Simulation summary

CuAuI2 in P-4m2 by DFT-PBEsol => enthalpy of mixing ΔH$_{mix}$ from the F$\bar{4}$3m end members CuI and AuI 7.241 meV/atom